Within rev-vdW-DF2, solid Lu(C9H15O2)3(phen) (C9H15O2 has SMILES CC(C)C(=O)C=C([O-])C(C)C) (molecular crystal, space group P21/c, 4 formula units per primitive cell, hypothetical packing copied from the Dy analogue) is found to have a mean Lu–O bond distance of 2.259 Å, a mean Lu–N bond distance of 2.504 Å, a minimum intermolecular C–H distance of 2.59 Å, a minimum intermolecular O–H distance of 2.41 Å and a shortest C···C contact between neighboring molecules of 3.28 Å.
Within rev-vdW-DF2, solid Lu(C12H22NO2)3 (C12H22NO2 has SMILES CCC(C=C([O-])C(C)(C)C)=NCCOC) (molecular crystal, space group P21/c, 4 formula units per primitive cell, hypothetical packing copied from the Er analogue) is found to have a mean Lu–O bond distance of 2.229 Å, a mean Lu–N bond distance of 2.441 Å, a minimum intermolecular O–H distance of 2.38 Å, a shortest H···H contact between neighboring molecules of 2.15 Å and a minimum intermolecular C–H distance of 2.73 Å.